DFT results

When Li4PoO4 (Cmcm) is calculated with DFT (r2SCAN), the hull distance is 23 meV/atom, the cohesive energy is 3.94 eV/atom, the ρ is 4.95 g/cm3 and the ΔE_f with SOC is -1.666 eV/atom. We ran r2SCAN+rVV10 on InBa3S4Cl (I4/mcm) and found that its slope of E_g versus pressure is -16.8 meV/GPa, its calculated change in band gap per unit volumetric strain is 0.73 eV, its calculated dE_g^dir/d ln V is -0.86 eV and its bulk modulus −V(∂P/∂V) is 43.4 GPa.